The (101) surface of Sc2RuZn2 (I4/mmm) (12.6 Å film) was studied in r2SCAN+SOC (remark: doubtful: it includes the strain energy of another functional's geometry), where its surface energy equals 1.9 J m-2.

A (0001)-oriented surface of Cu₃In₂ (P-3m1, trigonal) (5.4 Å film) was studied in r2SCAN+rVV10, where its surface energy equals 1.1 J m-2.

A (010)-oriented surface of ordered Cd₀.₂₅Zn₀.₇₅S (Cm, monoclinic) (9.6 Å film) was studied in PET-MAD-S 1.6 (machine-learned potential), where its surface energy equals 0.4 J m-2.

A (100)-oriented surface of ZrNb₂VN₄ (Imm2, orthorhombic) (7.4 Å film) was studied in optPBE-vdW (remark: doubtful: it includes the strain energy of another functional's geometry), where its surface energy equals 2.6 J m-2.

Within PET-OMAD-S (machine-learned potential), a (100)-oriented surface of tetragonal CsAgCl₂ (7.4 Å film) is found to have a surface energy of 0.2 J m-2.

Within HISS, a (100)-oriented surface of Y₃InS (Cmcm, orthorhombic) (5.8 Å film) (remark: doubtful: it includes the strain energy of another functional's geometry) is found to have a surface energy of 1.2 J m-2.

A (11-20)-oriented surface of Sr₂Ag₂PBi (P3m1, trigonal) (6.9 Å film) was studied in DFT-HSE06 (remark: doubtful: it includes the strain energy of another functional's geometry), where its surface energy equals 0.5 J m-2.

A (110)-oriented surface of Hf₂Zr₃C₂N₃ (I4/mmm, tetragonal) (9.2 Å film) was studied in DFT-PBEsol, where its surface energy equals 1.7 J m-2.

Within DFT-HSE06, the (11-20) surface of Cs5CuSb2 (R-3m) (6.3 Å film) is found to have a surface energy of 0.1 J m-2.

A (100)-oriented surface of Ba₂As (I4/mmm, tetragonal) (9.8 Å film) was studied in DFT-PBEsol, where its surface energy equals 0.3 J m-2.

A (11-20)-oriented surface of BaAgBi (P-6m2, hexagonal) (7.3 Å film) was studied in DFT-r2SCAN, where its surface energy equals 0.7 J m-2.

Within DFT-HSE06, the (10-11) surface of CoNi (P-3m1) (6.2 Å film) (remark: doubtful: it includes the strain energy of another functional's geometry) is found to have a surface energy of 2.0 J m-2.

The (010) surface of RuCrP2 (Pmc21) (12.2 Å film) was studied in DFT-HSE06 (remark: doubtful: it includes the strain energy of another functional's geometry), where its surface energy equals 2.5 J m-2.

A (100)-oriented surface of Pt₂AgZn₂ (P4/mbm, tetragonal) (11.0 Å film) was studied in r2SCAN+SOC, where its surface energy equals 1.6 J m-2.

Within WC, a (001)-oriented surface of PdAsS (P2₁3, cubic) (11.8 Å film) (remark: doubtful: it includes the strain energy of another functional's geometry) is found to have a surface energy of 0.6 J m-2.

Within HISS+SOC, a (010)-oriented surface of In₂Au₂Sn (P2₁/m, monoclinic) (4.7 Å film) (remark: doubtful: it includes the strain energy of another functional's geometry) is found to have a surface energy of 0.7 J m-2.

Within HSEsol, a (100)-oriented surface of TaFe₂Pt (I-4m2, tetragonal) (5.6 Å film) (remark: doubtful: it includes the strain energy of another functional's geometry) is found to have a surface energy of 2.7 J m-2.

A (100)-oriented surface of Ir₃Rh (I4/mmm, tetragonal) (7.6 Å film) was studied in BLYP (remark: doubtful: it includes the strain energy of another functional's geometry), where its surface energy equals 2.3 J m-2.

A (110)-oriented surface of CaSn₂S₅ (P-1, triclinic) (7.7 Å film) was studied in HISS (remark: doubtful: it includes the strain energy of another functional's geometry), where its surface energy equals 0.2 J m-2.

A (001)-oriented surface of tantalum(IV) oxide (P2₁/c, monoclinic) (5.1 Å film) was studied in DFT-HSE06 (remark: doubtful: it includes the strain energy of another functional's geometry), where its surface energy equals 1.0 J m-2.

Within DFT-r2SCAN, a (0001)-oriented surface of Mg₆In₈Ga (R-3, rhombohedral) (12.2 Å film) is found to have a surface energy of 0.4 J m-2.

A (100)-oriented surface of BaCuBiAs (P4/nmm, tetragonal) (4.4 Å film) was studied in DFT-HSE06 (remark: doubtful: it includes the strain energy of another functional's geometry), where its surface energy equals 0.5 J m-2.

A (010)-oriented surface of LaY₃S₆ (P2₁/m, monoclinic) (6.0 Å film) was studied in PET-OMAD-S (machine-learned potential), where its surface energy equals 0.8 J m-2.

Within DFT-r2SCAN, a (110)-oriented surface of ZrPtCuAl (F-43m, cubic) (6.7 Å film) is found to have a surface energy of 1.7 J m-2.

A (001)-oriented surface of Ti₂VC₂ (C2/m, monoclinic) (16.6 Å film) was studied in PET-OMAD-S (machine-learned potential), where its surface energy equals 2.4 J m-2.

The (100) surface of BaCuSe2 (P4/nmm) (9.1 Å film) was studied in DFT-PBEsol, where its surface energy equals 0.6 J m-2.

Within DFT-PBEsol, a (110)-oriented surface of RhNi₄Al₅ (P4/mmm, tetragonal) (4.1 Å film) is found to have a surface energy of 1.9 J m-2.

A (10-10)-oriented surface of AuCoS₂ (R-3m, rhombohedral) (4.8 Å film) was studied in PET-OMat-S (machine-learned potential), where its surface energy equals 0.7 J m-2.

Within BEEF-vdW, the (101) surface of Zr4Ag (I4/m) (10.7 Å film) (remark: doubtful: it includes the strain energy of another functional's geometry) is found to have a surface energy of 1.9 J m-2.

A (001)-oriented surface of Sn₄OF₆ (P2₁2₁2₁, orthorhombic) (8.0 Å film) was studied in DFT-HSE06, where its surface energy equals 0.1 J m-2.

The (010) surface of Ga2NP (Cm) (5.3 Å film) was studied in PET-MAD-S 1.6 (machine-learned potential), where its surface energy equals 0.8 J m-2.

The (11-20) surface of Sc2N (R-3m) (9.6 Å film) was studied in DFT-r2SCAN, where its surface energy equals 1.8 J m-2.